Simulation summary

V4Ni2P3 in Amm2, (010) surface, 5.2 Å film by MS0 (remark: doubtful) → DOS near EF (about ±0.2 eV) 0.554 states/eV per atom, near-EF spin polarization -15.77 %, maximum site-projected spin moment 1.711 Bohr magnetons
Sr2Au3Sn4Ge in P-4m2, neutral Au interstitial, 30-atom cell, from the pure elements by SevenNet-0 (machine-learned potential) → E_form 0.09 eV
CoIrZr2 in R-3m, No. 166, neutral cobalt on the zirconium site, 32-atom cell by r2SCAN+rVV10 → DOS near EF (about ±0.4 eV) 0.504 states/eV per atom, near-EF spin polarization -4.63 %, total spin moment per cell 2.729 Bohr magnetons, maximum site-projected spin moment 2.233 Bohr magnetons
rock-salt indium monoselenide in Fm-3m, No. 225, indium-site scandium, 1 in 16 by hybrid DFT (HSE06) → DOS near EF (about ±0.4 eV) 0.370 states/eV per atom
GaB4P4Sb in I-4, neutral Sb vacancy, 40-atom cell by hybrid DFT (HSE06) (remark: doubtful: the moment doesn't fit the electron count, so bands are partly filled on this k-mesh) → calculated maximum gap around the Fermi energy 0.531 eV, calculated energy gap between occupied and unoccupied states 0.000 eV, total spin moment per cell 0.750 Bohr magnetons, maximum site-projected spin moment 0.064 Bohr magnetons
Sn5Ga3Ba2 in C222, No. 21, tin-site aluminum (site 1 of 4), 1 in 15 by DFT (PBEsol) → substitution energy E_sub 0.30 eV
Mn5CuS8 in F-43m, No. 216, neutral sulfur-site vacancy (next to 1 Cu and 3 Mn), 28-atom cell by DFT (r2SCAN) → DOS near EF (about ±0.4 eV) 0.502 states/eV per atom, near-EF spin polarization 32.57 %, total spin moment per cell 20.35 Bohr magnetons, maximum site-projected spin moment 3.674 Bohr magnetons
Ni12Hf2Si7 in P-3, No. 147, silicon-site arsenic (6-fold site), 1 in 14 by DFT (r2SCAN) → lattice parameter along the a axis 9.158 Å, unit cell dimension c 3.526 Å, mean dopant–neighbour distance over the 6 closest atoms 2.304 Å, relative change in volume per atom 0.620 %
Bi3Ga2AlCs3H3 in R3, No. 146 by DFT-LDA → bulk modulus B0 28 GPa
ZnCs4As2 in R-3m, No. 166 by r2SCAN+SOC → hole effective mass (harmonic mean over directions) 1.342 m₀
TiZr3N4 in Cmmm, No. 65, neutral interstitial hydrogen, 32-atom cell by DFT (PBEsol) → DOS near EF (about ±0.4 eV) 0.347 states/eV per atom
Mg3BN3 in P63/mmc, Zr substituting for Mg (3-fold site), 1 in 18 by DFT-LDA → maximum site-projected spin moment 0.000 Bohr magnetons
SrCaCr2O8 in I-4m2, neutral O vacancy (site 1 of 2), 36-atom cell by r2SCAN+rVV10 → calculated energy gap between occupied and unoccupied states 0.349 eV
Si2GeSn in P1, No. 1, neutral interstitial copper, 32-atom cell by DFT-LDA → calculated energy gap between occupied and unoccupied states 0.000 eV
Ni5Nb3Sb5 in C2, No. 5, niobium-site manganese (site 1 of 2), 1 in 6 by BLYP (remark: doubtful: the moment doesn't fit the electron count, so bands are partly filled on this k-mesh) → total spin moment per cell 2.128 Bohr magnetons, maximum site-projected spin moment 3.419 Bohr magnetons
SnRhLu in P31m, No. 157, rhodium-site copper (next to 6 Lu and 3 Sn), 1 in 9 by DFT (PBEsol) → substitution energy E_sub 0.84 eV